DFT results

formula & symmetry & case & theory & remark & result \\
\hline
amorphous MoO3 with 4.1 OH per nm² (a model of molybdenum's native oxide) & - & butanal adsorbed, 1.46 nm² cell & r²SCAN+rVV10 & one patch of a glass that a learned potential made & d$_{min}$(O_molecule–H_surface) 1.70 angstrom; net charge of the adsorbed molecule by Bader charge analysis 0.08 e \\
gas-phase dissociative electron attachment e⁻ + SnCl2(PMe3) → SnCl(PMe3)⁻ (as loosely held pieces) + Cl & - & - & PBE0-D3(BJ)//ωB97X-D3(BJ) & not checked against measurements; a ground state's spin is unsure & thermochemical onset at 0 K 3.42 eV \\
amorphous SiO2 of low density & - & one Ne atom & r²SCAN on r²SCAN+rVV10 geometries & not checked against measurements; the glass is a bond-switching model & dissolution energy at the most favourable site (referenced to the free gas, negative for binding, 5-cell median) -0.05 eV \\
reaction 3/2 Mo(s) + O3(g) → 3/2 MoO2(s) & - & - & rev-vdW-DF2 & not checked against measurements & ZPE-uncorrected reaction energy (electronic energies only) -10.72 eV; Δ$_r$G at 200 °C, p$_i$ = 1 bar for every gas -9.65 eV; Δ$_r$G at 300 °C, p$_i$ = 1 bar for every gas -9.43 eV; Δ$_r$G at 400 °C, p$_i$ = 1 bar for every gas -9.23 eV \\
BaPd$_2$Sb$_2$ & P4/nmm & at the r2SCAN equilibrium geometry & HSE06 + Boltzmann transport with a constant mean free path & the same calculation in r2SCAN missed its lab check; so anisotropic that a polycrystal's value can lie far from the mean & n$_H$(295 K) from the magnitude of the mean Hall coefficient 18.2 ×10²² cm⁻³; μ$_H$(295 K) per nm of mean free path 0.197 cm²/(V s) \\
polar orthorhombic (space group No. 29) Hf$_{0.5}$Zr$_{0.5}$O$_2$ co-substituted with La (3.12% of cation sites) and Y (3.12% of cation sites) plus compensating O-site vacancies (1.56% of O sites) & - & zero stress, single Hf$_{15}$Zr$_{15}$LaYO$_{63}$ SQS, lowest-energy unconstrained switching path found, 32 f.u. reversed & r²SCAN & not checked against measurements & transition-state energy for polarization switching, relative to the initial polar state 40.0 meV per formula unit \\
Si & - & H–O defect pair (H$_{\mathrm{i}}$–O$_{\mathrm{i}}$), charge 0, spin 1/2, about Cs symmetry, nucleus: Si with 1 H at 1.72 Å and 3 Si at 2.32 Å, with the most spin & DD-PBE0 on HSE06 geometries & this charge is never the stable one; probably depends on the cell's size; the isotropic part lacks core polarization & Fermi-contact hyperfine coupling a for silicon-29 -57.4 MHz; silicon-29 dipolar hyperfine coupling constant (A∥ − A$_{iso}$)/2 -23.2 MHz \\
amorphous hydrogenated silicon carbonitride (a-SiCN:H) containing 39 at.% hydrogen (Si$_{36}$N$_{22}$C$_{28}$H$_{54}$ model) & - & reaction Si-C + H2S → Si-SH + H-C of one molecule with one Si-C bond, one representative 1.9 Å Si–C bond, first shell of attacked Si: 1 N + 3 C, of leaving C: 1 H + 3 Si at 104°, 110° and 121° from the bond, values at the reaction saddle point & r²SCAN+rVV10 & the glass is a bond-switching model & Bader charge on the attacked Si atom 2.73 e; Bader charge q(C) of the leaving atom -1.68 e; Bader charge on the S atom of the molecule -0.47 e; transferred-H Bader charge 0.08 e \\
monoclinic HfO$_2$ & - & W-for-Hf substitution (W$_{\mathrm{Hf}}$), ground-state configuration in each charge state & r²SCAN & the supercell may bias an open shell's anisotropy; not checked against measurements & lowest principal value of the elastic dipole tensor for q = +1, E$_F$ = E$_{VBM}$ (positive = expansive) -9.6 eV; intermediate principal component of the defect elastic dipole in charge state +1, Fermi energy at the valence-band maximum, positive for a defect that expands the host -4.4 eV; maximum eigenvalue of the elastic dipole tensor P$_{ij}$ for q = +1 and E$_F$ = E$_{VBM}$ (positive = expansive) -3.1 eV \\
CH$_3$C(O)O adsorbate on Rh(111) & - & - & rev-vdW-DF2 & - & total net Bader charge summed over the adsorbate atoms -0.49 e; work function change upon adsorption at one adsorbate per 1.01 nm² -0.60 eV; highest harmonic wavenumber of the adsorbate 3072 1/cm \\
clean NiAl(110) & - & F atom (bonded to C; one of 2 alike) of intact adsorbed CF2, θ = 1.08 nm⁻² & r²SCAN+rVV10 & at best metastable, as a reacted form is lower & interatomic distance between bonded F and C atoms 1.32 angstrom; z − z(top heavy atom of the adsorbate-free surface) 2.7 angstrom \\
gaseous OsF5⁺ & - & triplet, cation of: osmium pentafluoride & ωB97X-D3(BJ) & - & Hirshfeld charge on Os 1.14 e; minimum Hirshfeld charge on a single F atom -0.09 e; highest q$_{Hirshfeld}$ among the F atoms 0.02 e; unpaired spin population on osmium from Hirshfeld analysis 1.31; lowest integrated spin density on a single F atom (Hirshfeld partitioning) 0.06; maximum Hirshfeld spin population on a single F atom 0.26 \\
a free-standing (0001) film of 8 cation layers cut from α (corundum, R-3c) Al2O3 & - & indexed on a 4.8 × 4.8 × 13.0 Å cell, with 1 HF taken up on each face per 20 Å² cell & LDA on r²SCAN+rVV10 geometries & not checked against measurements & surface formation energy (mean of both faces, relative to the crystal and free HF at 0 K) 0.2 J m⁻²; ΔE vs. bulk α phase (R$\bar{3}$c) + free HF at 0 K 29.9 meV per cation; E$_{ads}$ per HF on the clean slab (negative if exothermic) -2.232 eV \\
orthorhombic (Pca2_1) Hf$_{0.5}$Zr$_{0.5}$O$_2$(001) ferroelectric capacitor with N-terminated VN(111) electrodes at zero bias & - & film thickness 8 cation planes, ordered cation arrangement, misfit strain taken up by rock-salt VN, sharp interfaces, no domain walls, P measured from cubic fluorite & LDA on r²SCAN+rVV10 geometries & the same calculation in r2SCAN+rVV10 missed its lab check; an electrode reconstructed; sensitive to spin; includes any change in the interface's bonding & n-type SBH difference between polarization states (away from minus toward the electrode) -0.94 eV \\
gas-phase reaction AlCl2(OAc) → AlCl2 + OAc & - & - & a collision-limit estimate on ωB97M-V//PBE0-D3(BJ) & not checked against measurements & common logarithm of an upper bound on the high-pressure-limit rate constant in s⁻¹ at 200 °C -44.9; common logarithm of an upper bound on the high-pressure-limit rate constant in s⁻¹ at 300 °C -33.6; common logarithm of an upper bound on the high-pressure-limit rate constant in s⁻¹ at 400 °C -25.7 \\
TiSi growth by thermal ALD from sequential pulses of TiI₄ and SiH₂I₂ on Si-terminated TiSi(210) (indexed with b < c < a) & - & doses: 10 Pa for 2 s then 100 Pa for 10 s, with 5 s purges & a mean-field microkinetic model on optB88-vdW//rev-vdW-DF2 (worse than guessing on published processes) & this model missed its lab check; some by-products' volatility is assumed; no growth of TiSi; that may be false, as this functional puts deposition too far uphill & net Si loading per cycle at T = 400 °C 0.00 atoms/nm²; net Ti loading per cycle at T = 400 °C 0.00 atoms/nm² \\
H interstitial near the amorphous HfO$_2$/amorphous SiO$_2$ interface & - & amorphous SiO$_2$ layer, 0.4 Å away from interface 2, bonded to 1 oxygen when the charge is +1 and to 1 silicon when it is -1 & HSE06 & one site in one model; the H stays a proton, with its electrons on the stack's own atoms; this method missed its lab check & isotropic Hf-177 hyperfine coupling constant of the atom with the largest spin density, charge state 0 234.0 MHz \\
Pca2₁ HfO$_2$ with 3.12% V on cation sites and 1.56% N on anion sites & - & at zero stress, single quasirandom Hf$_{31}$VO$_{63}$N supercell without domain walls, tensor axes: 1 long axis, 3 along P (P = 0 in fluorite) & HSE06 & not checked against measurements & elastic tensor component C$_{11}$ 339 GPa; elastic tensor component C$_{22}$ 409 GPa; elastic tensor component C$_{33}$ 406 GPa; elastic tensor component C$_{23}$ 129 GPa; elastic tensor component C$_{13}$ 93 GPa; elastic tensor component C$_{12}$ 127 GPa \\
gaseous ReO2Cl2⁻ & - & anion of: dichlorodioxorhenium & ωB97M-V//ωB97X-D3(BJ) & - & ground-state spin multiplicity (2S + 1) 1 \\
wurtzite CdS & - & interstitial W (W$_{\mathrm{i}}$) & r²SCAN+rVV10 with HSE06 band edges & a lower state may be missing; an unsure finite-size correction; a charge may not be stable & ZPL energy for hole capture by the +2 charge state 1.49 eV; reorganization energy for hole capture by the q = +2 defect 0.68 eV; mean phonon energy of the q → q + 1 hole-capture transition with q = +2 21 meV; lower-bound Huang-Rhys factor for capture of a hole by the defect with charge +2 31.8; classical barrier ΔE$_b$ for non-radiative hole capture in the +2 charge state 0.25 eV; emission FWHM at 300 K for hole capture in charge state +2 0.45 eV \\
Sc-doped polar orthorhombic ZrO$_2$ (Pca2₁) with Sc on 6.25% of cation sites and charge-compensating vacancies on 1.56% of O sites & - & (001) layer under equibiaxial strain of -1%, one Zr$_{30}$Sc$_2$O$_{63}$ special quasi-random cell, domain-wall-free polarization reversal through the tetragonal phase & r²SCAN+rVV10 & not checked against measurements & transition-state energy for polarization switching, relative to the initial polar state 31.3 meV per formula unit; E$_{reversed}$ − E$_{initial}$ (dopants fixed in place) 4.5 meV per formula unit; P$_s$ = ΔP/2 along the c axis 52.7 μC/cm² \\
gas-phase ion-pair formation e⁻ + ZrCp(OH) → Zr(OH)⁺ + Cp⁻ + e⁻ & - & - & B2GP-PLYP-D3(BJ)//ωB97X-D3(BJ) & not checked against measurements & thermochemical onset at 0 K 9.04 eV \\
planar-constrained hexagonal h-GaN with 33.3% of the cations replaced by Y & - & ε$_{xx}$ = ε$_{yy}$ = +1% referred to the wurtzite phase's (0001) plane, one SQS realization, Ga$_{32}$Y$_{16}$N$_{48}$ & r²SCAN+rVV10 & not checked against measurements & cell length a 3.432 angstrom; unit-cell dimension along the c axis 5.061 angstrom \\
one Ta-for-Al substitution 1.1 Å deep in Al$_3$Ti(110) with Al termination & - & - & RPBE on rescaled rev-vdW-DF2 geometries & the same calculation in rev-vdW-DF2 missed its lab check on pure metals & E$_f$(Ta_Al) with respect to solid Ta and Al 0.61 eV; energy change on moving the impurity to this site from an equivalent site 4.0 Å below the surface 0.02 eV \\
interstitial hydrogen near the 4H-SiC(1$\bar{1}$00)/SiO$_2$ interface & - & 0.1 Å into the 4H-SiC from interface 1, bonded to 1 O at charge +1, bonded to 1 O at charge -1 & HISS & one site in one model; its depth differs with its charge; the same calculation in HSE06 missed its lab check & ε(+1/0) − E$_{VBM}$, 4H-SiC 2.38 eV \\
wurtzite GaN with Li on 8.33% of the cation sites and Si on 16.7% of the cation sites & - & stress-free, one quasi-random Ga36Si8Li4N48 cell & PBEsol & not checked against measurements & thickness-extensional coupling factor squared, k_t² 1.7 % \\
GaAl$_3$P$_4$ & P$\bar{4}$3m & Bi-for-P substitution (Bi$_{\mathrm{P}}$), ordered alloy & r²SCAN & - & number of unpaired electrons per defect of charge +1 1; number of unpaired electrons per defect of charge 0 0.0; m$_{loc}$(Bi), q = +1, PAW-sphere projection 0.31 μB \\
aqueous cleavage of the Si-O bond of Si(OPO(OH)2)(OSiH3)2-OSiH3 (a cluster model of SiO2) by HF & - & 3 added explicit waters, c(etchant) = 1 mol/L, along the associative path & ωB97M-V/SMD//B3LYP-D4 & this method missed its lab check & relative free energy of the product complex (PC) at 25 °C, with the sum of the isolated reactants set to zero -11.4 kJ/mol \\
borophosphosilicate glass with three B and two P to 14 Si (modelled as Si28B6P4O75) & - & one HCl molecule, at one cell's lowest site, centred 3.12 Å from the nearest atom of the undisturbed glass, closest contact H to O 1.72 Å, at rest & r²SCAN+rVV10 & the glass is a bond-switching model; for the intact gas, which may also react with the glass & largest harmonic wavenumber of the guest species with the host immobilized 2300 1/cm; 2nd highest harmonic eigenfrequency of the guest with the glass immobilised 700 1/cm; 3rd highest harmonic frequency from the guest-only partial Hessian 580 1/cm; rigid-host harmonic frequency ω of guest mode 4 (in descending order of frequency) 130 1/cm; rigid-host harmonic frequency ω of guest mode 5 (in descending order of frequency) 100 1/cm; rigid-host harmonic frequency ω of guest mode 6 (in descending order of frequency) 70 1/cm \\
bilayer of α-In2Se3 (fourfold side down) sliding from AbBcA BaAcB to AbBcA CbBaC stacking & - & stacking notation starts at the bottom, capitals mark anions & r²SCAN+rVV10 & not checked against measurements; rough, as the gap is nearly or fully closed; a layer's own planes slip at some shifts, so it may keep its form only by symmetry; a change to the β form may be easier than sliding & sliding barrier (out of AbBcA BaAcB stacking) 20.86 meV per unit cell; sliding barrier per area (out of AbBcA BaAcB stacking) 1.485 meV/Å²; sliding barrier (out of AbBcA CbBaC stacking) 20.72 meV per unit cell \\
the aqueous cleavage of the Si-O bond of Si(OSiH3)2(OH)-OSiH3 (a cluster model of SiO2) by F⁻ & - & 3 further explicit waters, etchant at 1 mol/L, associative path & ωB97M-V/SMD//B3LYP-D4 & this method missed its lab check; the change with temperature is unreliable & Gibbs energy of activation at 80 °C taken as the largest increase from the reactants or any preceding minimum 86.7 kJ/mol; log10 of the per-bond transition state theory rate in s⁻¹ at 80 °C in 1 M etchant 0.0 \\
isolated neutral O–Si atom pair & - & lowest-energy electronic solution found, classical scattering integral over the repulsive part of the pair potential, energy as E$_{CM}$ & scalar-relativistic CCSD(T) & not checked against measurements & σ$_m$ at 100 eV 2.03 Å²; σ$_m$ at 300 eV 1.07 Å²; σ$_m$ at 1000 eV 0.443 Å²; σ$_m$ at 3000 eV 0.174 Å² \\